Computed values

compound & symmetry & theory & calculated energy gap [eV] \\
\hline
Zr$_7$Ir$_3$ & No. 186 & r²SCAN & 0.00 \\